First-principles data

a (11-20)-oriented In₅P₄Sb surface in R3m (4.2-Å-thick slab) was studied in PET-OMAD-S+D3(BJ) (machine-learned potential), where its surface energy σ equals 0.73 J m⁻². Within HSE06@PBE, NaLiAsPN4 in I-4 is found to have a theoretical maximum bandgap in the neighbourhood of the Fermi energy of 5.554 eV and a theoretical energy gap between occupied and unoccupied states of 5.554 eV. Within PBE+D3, CsRbO₂ in Pmmn is found to have a formation energy per atom of -1.27 eV atom⁻¹. a (010)-oriented Hf₂CN surface in Pmmn (4.6-Å-thick slab) was studied in PBE, where its surface energy σ equals 1.76 J m⁻². Na₃LiNb₄O₁₂ in R3 was studied in rSCAN (remark: doubtful: it includes the strain energy of another functional's geometry), where its formation energy per atom equals -2.81 eV atom⁻¹. A W-on-Nb substitution (W_Nb) in WC-type niobium mononitride (on 1 of 18 sublattice sites) was studied in PET-MAD-S 1.6 (machine-learned potential), where its energy of substitution equals 2.15 eV. Cr₂Mo₂FeCoB₄ in P2/m was studied in SCAN, where its density of states within about 0.4 eV of the Fermi energy equals 0.492 states/eV per atom, its spin polarization P close to the Fermi level equals 13.90 % and its highest spin magnetic moment among all atomic sites equals 1.893 μB. CdMgZn2S3Se in Cm was studied in PET-OMAD-S (machine-learned potential), where its bulk elastic modulus equals 63 GPa.